Simulation summary

vdW-DF-cx run on HfO8TiZr2 (C222) (remark: doubtful: the cell and its end members may not have kept one structure) finished: energy of mixing from HfZrO4 and TiZrO4 in the I-4m2 structure = 4.094 meV/atom